Computed values

freestanding ZrO<sub>2</sub> membrane with (110) faces and 8 cation layers, derived from the cubic Fm-3m polymorph, after adsorption of 3 H<sub>2</sub>O per 36 Å² on each of the two surfaces; PBEsol on r2SCAN+rVV10 geometries (remark: the same calculation in r2SCAN+rVV10 missed its lab check; the film left that phase as it relaxed, and what it became depends on the search; rough, as the bare film leaves this phase); ΔE per adsorbed H<sub>2</sub>O with respect to the clean film (negative when adsorption is favored) -1.295 eV
substrate-free Hf<sub>0.5</sub>Zr<sub>0.5</sub>O<sub>2</sub> film 8 cation layers thick, cut parallel to the (100) plane of the tetragonal P42/nmc crystal, alternating Hf/Zr planes, 2 F substituting for each of 1 O per 37 Å² per side, indexed to a 3.6 × 3.6 × 5.2 Å cell; LDA on r2SCAN+rVV10 geometries (remark: not checked against measurements; it may have no barrier to the lower form; rough, as the bare film leaves this phase; only metastable); ΔE per O → 2 F exchange vs. the bare slab (HF in, H<sub>2</sub>O out, negative if favorable) -2.464 eV
freestanding (001)-oriented HfO<sub>2</sub> thin film 6 cation layers thick, cut from the ferroelectric orthorhombic Pca2_1 phase, polar c axis, 2 H<sub>2</sub>O adsorbed on each surface per 26 Å² cell, surfaces labeled by the as-cut polarization; HSE06 on r2SCAN+rVV10 geometries (remark: the same calculation in r2SCAN+rVV10 missed its lab check; the film left that phase as it relaxed, and what it became depends on the search; rough, as the bare film leaves this phase); ΔE per adsorbed H<sub>2</sub>O with respect to the clean film (negative when adsorption is favored) -1.208 eV